Simulation summary

RPBE on rescaled r2SCAN geometries gives (0001) cleavage with Rh replacing Ru atoms at the fracture plane in Ru in #194 (rhodium sheet concentration 3.95/nm², equivalent to 1 in every 4 primitive planar cells, neutral supercell, split at an interlayer distance of 2.13 Å) (remark: not checked against measurements) a change in the rigid work of separation per Rh atom (from the pure crystal's) of -0.41 eV, a peak traction (in rigid separation, estimated at r2SCAN's peak opening) of 33.6 GPa and a relative change in the peak traction (from the pure crystal's, estimated at r2SCAN's peak opening) of -3.8 %.